Ru substituting for Cu at the Σ5 (310)[001] symmetric tilt grain boundary in θ-CuAl2 (solute concentration per unit boundary area: 2.2 nm⁻²) was studied in r²SCAN + Landauer transport (remark: this method missed its lab check on pure metals' clean boundaries; may include another fault beside the boundary; the solute hardly binds there; the solute's site lies off the boundary plane; may not be converged), where its RA_doped − RA_clean equals 0.221 fΩ m², its areal resistance equals 0.724 fΩ m², its mean electron reflection probability equals 40.0 % and its Landauer–Büttiker conductance per unit area equals 0.5534 ×10¹⁵ S/m².